DFT results

SiO(ads) on Rh(211)
functional: rev-vdW-DF2
shortest bond from adsorbate O to surface Rh: 2.15 Å
shortest bond from adsorbate Si to surface Rh: 2.42 Å
O-Si bond length within the adsorbate: 1.62 Å